MgAgBi (#160) by r2SCAN+rVV10 → wavelength (dip in reflectance) 490 nm, reflectance (dip in reflectance) 53 %
Fe7Zn (Fm-3m) by r2SCAN → calculated band gap 0.00 eV
Sc3Ni2Ag3 (P-62m) by r2SCAN → states at the Fermi level per eV per atom of its element (Sc 3d) 1.11, states at the Fermi level per eV per atom of its element (Ni 3d) 0.32, states at the Fermi level per eV per atom of its element (Ag 4d) 0.050
K3TbY2S6 (#12) by r2SCAN+rVV10 → electron density of states mass 1.4 m_e, effective density of conduction states at 300 K 4.2e+19 per cm³, distance to the next conduction band 0.47 eV, hole mass 0.90 m_e, hole density of states mass 1.7 m_e, effective density of valence states at 300 K 5.5e+19 per cm³
MnVF4 (P21/c) by r2SCAN+U → gap slope with pressure 4.4 meV/GPa, calculated gap slope with log volume -0.43 eV, calculated least direct gap slope with log volume -0.58 eV, log moment slope with log volume 0.07, hydrostatic bulk modulus 98.0 GPa
BaLaCuS3 (#62) by r2SCAN+rVV10 → electrons per atom (filled shells, Ba 5p) 6.0, band centre from the valence band top (filled shells, Ba 5p) -12.56 eV, electrons per atom (filled shells, La 5d) 1.9, electrons per atom (filled shells, La 4f) 0.2, band centre from the valence band top (filled shells, La 4f) -1.54 eV, electrons per atom (filled shells, Cu 3d) 9.8
Fe2AlSi (Pm-3m) by r2SCAN → reflectance (450 nm) 41 %, reflectance (550 nm) 49 %, reflectance (633 nm) 46 %, reflectance (650 nm) 45 %
Ni3InAs (#59) by r2SCAN → field gradient Vzz (In) -13.3 ×10²¹ V/m², field gradient's asymmetry (In) 0.47, quadrupole coupling size (In) 247 MHz, highest NQR line (In) 40.5 MHz, field gradient Vzz (As) -9.16 ×10²¹ V/m², field gradient's asymmetry (As) 0.60